Calculated properties

compound, symmetry, system, theory, remark, work function φ [eV], observed
(110) AuBiNi₂ surface, Fm3̄m, 4.4 Å film, PBEsol, -, 4.5, -
(101) AlZr₂ surface, I4/mcm, 8.5 Å film, LDA, -, 3.9, -
Si3CGe2, P3m1, "(11-20) surface, 7.3 Å film", PBEsol, -, 4.7, -
(110) D03 TaW₃ surface, -, 4.5 Å film, LDA, -, 4.8, -
(0001) La₃Y surface, P6₃/mmc, 12.0 Å film, PBE, -, 3.2, -
(100) body-centered tetragonal In surface, -, 8.4 Å film, rev-vdW-DF2, -, 3.9, "In (I4/mmm): work function 4.09 eV (polycrystal, photoelectric effect)"
IrCoGeSi, P21, "(001) surface, 9.6 Å film", LDA, -, 4.9, -
brucite-type FeH₂O₂, -, "ultrathin sheet, 1 layer", rev-vdW-DF2, -, 2.0, -
(010) NbW surface, Cmmm, 9.0 Å film, PBE, -, 4.6, -
HfTeS2, -, "Bi substituting for Te in a sheet, 25% Bi", PBE, doubtful, 4.6, -
TiGa3, -, "(100) film, about 8 Å thick", PBEsol, -, 4.4, -
Mg₃Sn, -, "(0001)-oriented film, about 10 Å thick, with Zn for the outermost Mg", LDA, -, 4.5, -